## wurtzite GaN in P63mc, (Mn(Ga) + S(N)) complex, charge +1, spin 2, about Cs symmetry, nucleus: Ga with 4 N at 1.94 to 1.98 Å, 3.13 Å from the atom with the most spin, mean of 2 alike
HSE06 hybrid DFT results
remark: the sign means little, as η is near 1
⁶⁹Ga quadrupole coupling constant: 8.13 MHz
asymmetry parameter of the electric-field-gradient (EFG) tensor: 0.92

## monoclinic Ga2O3, (In(Ga) + Li(Ga)) complex, charge -1, spin 1/2, on the Ga site with 4 O at a mean 1.84 Å and the Ga site with 6 O at a mean 2.00 Å, about C1 symmetry, nucleus: Ga with 4 O at 1.78 to 1.88 Å, 3.23 Å from the atom with the most spin
PBEsol on HSE06 geometries results
remark: the sign means little, as η is near 1
⁶⁹Ga quadrupole coupling constant: 21.6 MHz